TaPtAl [I4mm, tetragonal]
functional: PET-OMat-S (machine-learned potential)
energy of formation: -0.66 eV per atom

TaNiAl [P-6m2, hexagonal]
functional: RPA@r2SCAN
energy of formation: -0.29 eV per atom

TlCoF6 [R-3]
functional: rMS-RPBEl
remark: doubtful: it includes the strain energy of another functional's geometry
energy of formation: -1.56 eV per atom

Gd2MnFe2 [Immm, orthorhombic]
functional: MACE-MPA-0 (machine-learned potential)
remark: doubtful: it relaxed to a cell whose proportions differ from the given one's by over 8%
energy of formation: 0.05 eV per atom